* Pt2NiCuAl6 (Cm, no. 8), Mn on the Pt site (next to 8 Al, 2 Cu and 1 Pt), on 1 of 6 sublattice sites: HISS density of states within about 0.4 eV of the Fermi energy 0.192 states/eV per atom